First-principles data

gaseous Ni(MeCp)⁻, triplet, anion of: (methylcyclopentadienyl)nickel by B2GP-PLYP-D3(BJ)//ωB97X-D3(BJ) (remark: the singlet is spin-contaminated, so the true gap is probably about twice this; a ground state's spin is unsure) => electronic energy of the singlet relative to the triplet 0.12 eV
gaseous CMe⁻, triplet, anion of: methylcarbon by PBE0-D3(BJ)//ωB97X-D3(BJ) (remark: the singlet is spin-contaminated, so the true gap is probably about twice this) => electronic energy of the singlet relative to the triplet 0.35 eV
gaseous NiCl2(SMe2), name: dichloro(dimethyl sulfide)nickel by r2SCAN-D4//ωB97X-D3(BJ) (remark: the singlet is spin-contaminated, so the true gap may differ much) => electronic energy of the singlet relative to the triplet 0.35 eV
gaseous ReOF2⁻, triplet, anion of: difluorooxorhenium by r2SCAN-D4//ωB97X-D3(BJ) (remark: a ground state's spin is unsure) => electronic energy of the singlet relative to the triplet 0.15 eV
gaseous FeI(CO)3⁻, triplet, anion of: tricarbonyliodoiron by r2SCAN-D4//ωB97X-D3(BJ) (remark: the singlet is spin-contaminated, so the true gap is probably about twice this; a ground state's spin is unsure) => electronic energy of the singlet relative to the triplet 0.45 eV
gaseous OsOCl3⁺, triplet, cation of: trichlorooxoosmium by B2GP-PLYP-D3(BJ)//ωB97X-D3(BJ) (remark: the singlet is spin-contaminated, so the true gap is probably about twice this) => electronic energy of the singlet relative to the triplet 0.17 eV
gaseous TaMe4⁻, triplet, anion of: tetramethyltantalum by B2GP-PLYP-D3(BJ)//ωB97X-D3(BJ) (remark: the singlet is spin-contaminated, so the true gap is probably about twice this) => electronic energy of the singlet relative to the triplet 0.21 eV
gaseous Ru(O2CH)⁺, triplet, cation of: (formato)ruthenium by r2SCAN-D4//ωB97X-D3(BJ) (remark: the singlet is spin-contaminated, so the true gap is probably about twice this) => electronic energy of the singlet relative to the triplet 0.32 eV